* TlGdSe₂ (space group No. 166): HSE computed VBM–CBM gap 1.88 eV
* YGe (space group No. 63): r²SCAN mean E_vac for a set of vacancies 1.63 eV
* LiNb5O8 (space group P21/c): HSE computed VBM–CBM gap 0.23 eV
* NaW3S7 (space group P1): r2SCAN+rVV10 computed VBM–CBM gap 1.93 eV
* Fe₂Cr₃O₁₂ (space group No. 60): r2SCAN+U+rVV10 formation enthalpy -1.59 eV/atom
* TiNbO₃(PO₄) (space group No. 1): r²SCAN density 4.11 g/cm^3, E_coh 6.28 eV/atom
* TiVRu2 (space group Fm-3m): r²SCAN rigidity modulus 106 GPa, Young's modulus E 276 GPa
* HfNi₂Pt (space group No. 123): r²SCAN average volume per atom 13.8 Å^3/atom
* Sr6La6RhPd24Zn8 (space group Pm-3m): r²SCAN net spin moment 0.00 μ_B/atom
* MnCoB8 (space group P2/m), dilute Cu solute: r²SCAN copper heat of solution 1.71 eV, E_sol(Cu) at the solubility limit 1.71 eV, relaxation volume of the Cu solute 1.9 Å^3, ΔH_sol(saturation) − ΔH_sol(elemental reference) 0.00 eV
* Sc₅Zr₃N₈ (space group No. 166): r2SCAN+rVV10 formation enthalpy -2.21 eV/atom
* La₆As₂PF₆ (space group No. 162): r²SCAN formation enthalpy -3.11 eV/atom
* tantalum triselenide(10-2) slab (space group No. 11): r2SCAN+rVV10 specific surface energy 0.28 J m-2
* Ra₂InSb₂F (space group No. 115): HSE computed Eg (direct) 0.55 eV, bandgap calculated with spin–orbit coupling (SOC) 0.16 eV
* rock-salt SrO (space group Fm-3m): r²SCAN clamped-ion dielectric constant ε∞ for polaron modeling 3.52, zero-frequency permittivity ε(0) used in polaron modelling 17.0, mean longitudinal optical phonon energy ħω_LO 58 meV
* sodium trioxovanadate(V) (space group No. 160): r2SCAN+U net spin moment 0.00 μ_B/atom
* Mg17Ga12 (space group I-43m): r²SCAN formation enthalpy -0.11 eV/atom
* RePt (space group No. 166), neutral missing Re atom: r²SCAN ΔM_tot per vacancy 0.00 μB
* SrPd2Sn (space group P63/mmc): r²SCAN net spin moment 0.00 μ_B/atom
* Pd₃Te₂ (space group No. 214): r²SCAN formation enthalpy -0.22 eV/atom
* La₃Cu₃As₄ (space group No. 220): r2SCAN+rVV10 rigidity modulus 50 GPa, Young's modulus E 126 GPa
* Sr₂Y₂HfCO₂N₂ (space group No. 139): r²SCAN density 6.62 g/cm^3, energy above the convex hull of competing phases 113 meV per atom, E_coh 6.18 eV/atom, total DOS at the Fermi energy 0.03 per eV per atom
* Li₄Cd₂SnGeO₈ (space group No. 6), H interstitial: the study of a defect in DD-RSH-CAM (with r2SCAN's lattice and size correction) donor ionisation energy EC − ED calculated with DD-RSH-CAM 0.28 eV, acceptor charge transition level (CTL) of the defect above EV in DD-RSH-CAM 5.18 eV, DD-RSH-CAM energy separation between the deepest defect level and the nearer of the VBM and CBM 0.28 eV, DD-RSH-CAM formation energy of H_i⁺ at the VBM referenced to H₂ gas -3.49 eV
* Mn₂FeCo₃Si₂ (space group No. 160): r²SCAN density 7.50 g/cm^3, energy above the convex hull of competing phases 72 meV per atom, E_coh 4.69 eV/atom, total DOS at the Fermi energy 0.29 per eV per atom